Computed values

formula, symmetry, case, functional, remark, result
"thermal atomic layer deposition of Ir on Ir(111) from Ir(acac)(CO)2 and NH3, with the metal precursor dosed first", -, "doses: 10 Pa for 2 s then 100 Pa for 10 s, with 5 s purges, acac: acetylacetonate", a mean-field microkinetic model on r²SCAN+rVV10//rev-vdW-DF2 (worse than guessing on published processes), "this model missed its lab check; the model has no sink for the precursor's carbon, so any that stays limits growth; no growth of Ir, with solid C favoured; that may be false, as this functional puts deposition too far uphill", net Ir loading per cycle at T = 100 °C 0.00 atoms/nm²; net Ir loading per cycle at T = 200 °C 0.00 atoms/nm²
wurtzite AlN, -, "diffusion of interstitial W, path: the lowest for long-range travel within one plane, charge +2", r2SCAN, the supercell may bias an open shell's anisotropy; not checked against measurements, migration energy Em at ΔV/V0 = -1.5% (hydrostatic) 2.037 eV; migration energy Em at ΔV/V0 = +1.5% (hydrostatic) 1.775 eV; Em at -2% biaxial (001) in-plane strain 2.069 eV; Em at +2% biaxial (001) in-plane strain 1.706 eV; minimum hopping barrier among orientations at ε = -1% under uniaxial stress σ ∥ [100] 1.869 eV; minimum hopping barrier among orientations at ε = +1% under uniaxial stress σ ∥ [100] 1.870 eV
the Si adatom on Si-terminated C40 NbSi2(10-10), -, top atoms shifted to the lowest form found in the cut's own cell, PBEsol, not checked against measurements, effective formation energy at 300 °C relative to the stoichiometric bulk crystal 0.11 eV
a-SiO2 (4.1 OH/nm²), -, "reaction OH* + MeSH → SMe* + H2O (MeSH = methanethiol), 1.45 nm² of surface per supercell", r²SCAN+rVV10, one patch of a glass that a learned potential made; the reference surface relaxed to a lower form; the slab has a lower form, product-state length of the newly formed Si–S bond 2.10 angstrom; product-state length of the newly formed H–O bond 0.97 angstrom
the reaction Al(N(CH3)2)F* → Al(N(CH3)2)* + F* on Al-terminated Al3Ti(110), -, -, rev-vdW-DF2, this method missed its lab check, activation energy (Ea) relative to the adsorbed reactant state 1.01 eV
perovskite SrTiO3 with 1 La for Sr and 1 Sc for Ti in 8 formula units, -, "one quasi-random cell, stress-free, space group R3, pseudocubic axes a ≤ b ≤ c", r²SCAN+rVV10, not checked against measurements; omits the quantum motion that keeps real SrTiO3 non-polar; includes local shifts around the defects, mean Ti polar displacement along the a axis 0.051 angstrom; average polar shift of Ti in the b direction 0.051 angstrom; site-averaged Ti polar displacement δc 0.051 angstrom
cleavage of CH3C* into CH3* and adsorbed carbon on θ-CuAl2(001) terminated by Al, -, -, r²SCAN+rVV10//rev-vdW-DF2, the same calculation in rev-vdW-DF2 missed its lab check, activation energy (Ea) relative to the adsorbed reactant state 2.06 eV
palladium interstitial in amorphous W2N, -, "initially placed in the largest voids and relaxed, averaged over sites", RPBE on r²SCAN geometries, not checked against measurements; a learned potential made the glass, E_sol vs. bulk Pd 0.44 eV
beta-Ga2O3, C2/m, "Hf substituting for Ga (Hf_Ga), 1×10²⁰ defects per cm³ on octahedral gallium sites, each of charge +1, ignoring scattering by free electrons and holes", PBEsol (partly with r²SCAN force constants) + T-matrix and Boltzmann transport, the same calculation in r2SCAN missed its lab check on dopants that give free carriers; the longest shear waves are probably too slow, "avg. phonon-defect scattering rate (ΔM only, f = 1 THz) 0.27 ns⁻¹"
low-density amorphous InGaZnO4 (5.24 g/cm³), -, "O atom (bonded to 1 Ga and 3 Zn; 2.97 Å from the defect) at interstitial H (charge +1; as a hydroxyl; nearest metals Zn at 2.4 Å, In at 2.6 Å, Zn at 2.6 Å, Zn at 2.8 Å and In at 2.9 Å)", r2SCAN, "such values missed their lab check; a learned potential made the glass; the sign means little, as η is near 1", ¹⁷O NMR quadrupolar coupling parameter C_Q -2.51 MHz; η (EFG) 0.91
isolated neutral N–Na diatomic system, -, "lowest state found, impact parameter b = 0, vs. Ecm", scalar-relativistic MP2, not checked against measurements, turning-point distance for a collision energy of 1 eV 1.640 angstrom; turning-point distance for a collision energy of 3 eV 1.487 angstrom; turning-point distance for a collision energy of 10 eV 1.196 angstrom; turning-point distance for a collision energy of 30 eV 0.896 angstrom; turning-point distance for a collision energy of 100 eV 0.639 angstrom; turning-point distance for a collision energy of 300 eV 0.452 angstrom
sublimation Al3(OMe)3Cl6(s) → Al3(OMe)3Cl6(g), -, "crystal of discrete molecules packed in P21/c, 4 f.u. in the primitive cell", rev-vdW-DF2, this method missed its lab check on differences between like compounds; this functional's sublimation energies depend on the pseudopotentials, electronic energy change on sublimation (no vibrational terms) 121.5 kJ mol⁻¹; Δ_subH at 298 K 115.7 kJ mol⁻¹; intermolecular cohesive energy (molecules fixed in their crystal conformation) 124.0 kJ mol⁻¹; energy change upon gas-phase geometry optimization of a molecule extracted from the crystal -2.5 kJ mol⁻¹
CH3 on Al/Ni-terminated NiAl(110) with preadsorbed Cp (2.4 nm⁻²), -, slab area 1.64 × 10⁻¹⁴ cm² per cell, r²SCAN+rVV10//rev-vdW-DF2, the same calculation in rev-vdW-DF2 missed its lab check on clean surfaces; the search may have missed a lower arrangement of the layer; the clean surface's cell may differ in width, coverage-induced change in adsorption energy from the clean surface (positive if weaker) 0.17 eV
(100)-oriented orthorhombic Hf0.5Zr0.5O2 on amorphous SiO2, -, Si atom (bonded to 3 O at 1.62 to 1.65 Å and 1 Si at 2.46 Å; 1.3 Å from the defect's centre; 3.6 Å into the amorphous SiO2 from the interface) at an O vacancy (charge 0; 4.6 Å into the amorphous SiO2 from the interface) in a stack, HSE06, one small model of the interface; the alloy is an ordered stand-in, net charge on Si from ground-state IAO population analysis 1.40 e
H segregated to the Σ3(110) twist grain boundary of bcc Mo, -, "solute at its minimum-energy site, area per solute 0.84 nm²", r2SCAN, -, shortest H-Mo distance from the solute 1.95 angstrom; Bader charge of the hydrogen solute -0.49 e; Voronoi volume of the H solute 8.9 Å^3
"fluorinated α-Al2O3(0001), θ(F) = 15.3 nm⁻²", -, "reaction Al* + 3 F* + pyridine(g) → Al vacancy + AlF3(py)(g) (py = pyridine) at a top Al atom (originally bonded to 3 O and 3 F), periodic surface cell, 1.37 nm² in area", r²SCAN+rVV10, not checked against measurements, energy of the overall reaction per atom removed 2.85 eV
In-Zn-O in the amorphous phase (In:Zn at. ratio 1:3), -, "O atom (bonded to 1 In and 3 Zn; 3.71 Å from the defect) at interstitial H (charge -1; as a hydroxyl; nearest metals Zn at 2.3 Å, Zn at 2.5 Å, Zn at 2.6 Å, In at 2.7 Å and Zn at 3.0 Å)", HSE06 on r²SCAN geometries, "such values missed their lab check; a learned potential made the glass; it may ionize in a larger cell; metals trap two of the electrons, and in HSE06 such forms are almost never as stable as charge +1", ¹⁷O NMR quadrupolar coupling parameter C_Q -1.81 MHz
V_S near the a-Al2O3/1L-MoS2 interface, -, "1.5 Å deep in single-layer MoS2 (interface 2), Mo-coordinated site, CN = 3", TASK, one site in one model; a nearby site is lower; a lower state of another sort isn't counted; a broken-symmetry spin state; the same calculation in HSE06 missed its lab check, energy separation from the monolayer MoS2 VBM up to the (0/-1) transition level 1.49 eV
SrTiO3 with an amorphous structure, -, "reaction Ti-O + H2O → Ti-OH + H-O of one molecule with one Ti-O bond, at a representative 1.78 Å Ti–O bond, attacked Ti coordinated by 4 O, leaving O by 1 Ti and 3 Sr at 99°, 108° and 133° to the bond", transition-state theory on r²SCAN+rVV10, not checked against measurements; a learned potential made the glass; other bonds change too; may be several orders of magnitude too high; the search is unsure in glasses with a metal; the attacked bond doesn't fully break; no tunnelling or back reaction, log10(r/s⁻¹) for the per-bond rate r at 25 °C and an equilibrium gas pressure of 1 bar -6.8
glassy In2O3, -, "In atom (bonded to 6 O; to 5 O without the defect; 3.78 Å from the defect) at interstitial H (charge +1; as a hydroxyl; nearest metals In at 2.6 Å, In at 2.6 Å, In at 2.8 Å, In at 2.8 Å and In at 3.5 Å)", LAK on r²SCAN geometries, "such values missed their lab check, which had only other elements; a learned potential made the glass", C_Q (e²qQ/h) of ¹¹⁵In -324 MHz
reaction [TaO(OH)4(H2O)]⁻ + H3PO4 ⇌ [Ta(HPO4)(OH)4(H2O)]⁻ + H2O in aqueous solution, -, "ligand, in any protonation state: phosphate", r²SCAN-D4/SMD//B3LYP-D4 with no outer waters, "not checked against measurements, and ωB97M-V/SMD's mean absolute error on binding constants is 8.1 log units", logarithm of the equilibrium constant (log_10 K) at 25 °C 13.7
hydroxylated m-ZrO2(-111) slab carrying 4.5 bridging OH per nm², -, "reaction O-H* + HfCp2Cl2 → O-Hf(C5H5)Cl2* + CpH (HfCp2Cl2 = dichlorobis(cyclopentadienyl)hafnium), surface cell area 1.33 nm², p = 10 Pa", transition-state theory on rev-vdW-DF2//r²SCAN+rVV10, this method missed its lab check on sticking probabilities; a higher saddle may lie on the way; a lower path may exist; other bonds change too; with estimated vibrations, log10 of the reverse rate constant in s⁻¹ at 250 °C 9.1; log10 γ (γ = reaction probability per collision) at 250 °C -4.8
bare (001) face of GaAs with the β-type centered (4×4) reconstruction, -, "reaction P2(g) → P2* (adsorption of a growth species), slab model with a 1.28 nm² lateral cell", HSE06-D3(BJ)//r²SCAN+rVV10, not checked against measurements; a bond of the slab itself opens; includes a rearrangement of the surface, adsorption energy (negative values indicate binding) -1.09 eV
reaction 6 Al(CH3CH(CH2)CH3)3(g) + Ru(tmm)(CO)3(g) → RuAl6(s) + 7 CH3CH(CH3)CH3(g) + 12 CH3C(CH2)CH3(g) + 3 CO(g) + H2(g), -, tmm: trimethylenemethane, optB88-vdW//rev-vdW-DF2, "this method missed its lab check, putting depositions too far uphill", "ΔE_elec of reaction 2.68 eV; ΔrG at 200 °C, pi = 1 bar for every gas -9.75 eV; ΔrG at 300 °C, pi = 1 bar for every gas -12.14 eV; ΔrG at 400 °C, pi = 1 bar for every gas -14.50 eV"
"SiH3SiH2SiH2/C54-TiSi2(131) (Si/Ti-terminated, axis convention a < b < c)", -, -, RPBE//rev-vdW-DF2, the same calculation in rev-vdW-DF2 missed its lab check; a bond is so stretched that an adsorbate may be little more than its pieces, E_form using SiH4 gas and H2 gas as references -1.04 eV
"Sn-doped InGaZnO4 (R3m, 6.25% of In sites, 7.7×10²⁰ cm⁻³)", -, "crystalline, Ga and Zn in distinct layers, ordered neutral dopants, lattice constants fixed at pristine r2SCAN values, SOC neglected", LAK on r²SCAN geometries, not checked against measurements, number of conduction-band electrons per donor 1
amorphous phase of In-Ga-Zn-O with 2:1:2 cation stoichiometry, -, "O atom (bonded to 2 In and 1 Zn at 1.99 to 2.08 Å), pristine, quenched model 3", LAK on r²SCAN geometries, such values missed their lab check; a learned potential made the glass, ¹⁷O NMR quadrupolar coupling parameter C_Q 4.13 MHz
"Si(100)-(2×1) with mixed OH/H termination, one OH and one H on every dimer, all OH on a common side of the row", -, "etch step (*Si)2(*SiH)Si(OH) + HF(g) → (*Si)(*SiH)SiF(OH) + *SiH (HF breaking the Si-Si back bond), periodic surface cell, 1.18 nm² in area", RPBE//r²SCAN+rVV10, not checked against measurements, "binding energy of the reactant on the surface before reaction (negative if bound) -0.38 eV; ΔE from the separated reactants to the product -0.30 eV; reaction energy relative to the separated reactants, at the most favorable site found -0.37 eV"
wurtzite GaN with Sc on 25% of the cation sites, -, "(0001) film at -2% biaxial strain, one quasi-random Ga36Sc12N48 cell, uniform polarization reversal through the layered hexagonal structure", LDA, the same calculation in r2SCAN+rVV10 missed its lab check; real films switch at far lower fields, "theoretical intrinsic coercivity from the steepest slope of the polarization-reversal path, forward 37.9 MV/cm; intrinsic coercive field from the maximum slope of the switching path, backward 38.8 MV/cm"
In-Ga-O in the amorphous phase (In:Ga at. ratio 1:1), -, "In atom (neighbours O at 2.10, 2.12, 2.18, 2.24, 2.26 and 2.44 Å; nearest metal Ga at 3.06 Å; 4.8 Å from the defect) at an O vacancy holding one H (charge 0; as H on metal; the missing O was bonded to 1 In and 2 Ga; nearest metals In at 1.6 Å, Ga at 2.0 Å, Ga at 2.7 Å, Ga at 3.5 Å and In at 3.7 Å)", HSE06 on r²SCAN geometries, not checked against measurements; a learned potential made the glass; this method's Ga and In couplings were 30 to 70% too small in two measured radicals; the isotropic part lacks core polarization; this form is never the stable one in HSE06, isotropic part of the ¹¹⁵In hyperfine tensor 43.0 MHz; smallest-magnitude eigenvalue of the In-115 hyperfine matrix 40.4 MHz; intermediate-magnitude principal value of the ¹¹⁵In hyperfine tensor 41.1 MHz; principal value of A(¹¹⁵In) with the largest magnitude 47.6 MHz
CuAl, C2/m, "Cl interstitial defect (Cl_i), cell_angle_beta 125", r2SCAN, not checked against measurements; a host atom left its site as it relaxed, "formation energy relative to the most stable Cl site in the extreme Cu-rich limit, where a native defect has zero formation energy 0.85 eV; formation energy relative to the most stable Cl site in the extreme Al-rich limit, where a native defect has zero formation energy 1.01 eV; ΔEf relative to the most stable Cl site (midpoint chemical potentials) 0.78 eV"
Al, Fm-3m, "cleavage fracture on a (111) plane decorated with Hf_Al substitutional defects, 1 Hf per 4 primitive in-plane unit cells (planar density 3.63 × 10¹⁴ cm⁻²), electrically neutral cell, fracture plane between layers initially 2.30 Å apart", r²SCAN+rVV10 on r²SCAN geometries, not checked against measurements, relaxed work of separation W_sep (both surfaces combined) 2.39 J m-2